Calculated properties

1. AgIr2LiO6 in R3, +2% uniaxial strain along [11-20]: PBEsol mean transverse strain ε_trans -0.854 %
2. Al2CuPtTi2 in P-6m2, -1.6% uniaxial strain along [1-100]: r2SCAN mean transverse strain ε_trans 0.568 %